Crystal	Space group	Case	Theory	Calculated energy band gap [eV]	measured
NbOClBr2	C2	-	TASK	2.71	-
HfZrTi2As2	I4mm	at 10 GPa	hybrid DFT (HSE06)	0.00	-
BiTlSe3	R3m	on the lattice of BiInSe3	HSE06+D3(BJ)	0.48	-
gamma-TeO2	P212121	-3.6% uniaxial strain along [100]	AM05	2.91	unstrained TeO2 (amorphous): optical gap 3.44 eV
MgBe3O4	P63mc	-	CAM-B3LYP	11.11	-
Be2Zn3SSe4	R3m	under 2 GPa	hybrid DFT (HSE06)	3.11	-
ruthenium monoboride (RuB)	P-6m2	under biaxial strain of +2% in the (10-10) plane, other dimensions fixed	hybrid DFT (HSE06)	0.00	-
SrGeSe2	Cm	-	hybrid DFT (HSE06)	1.79	-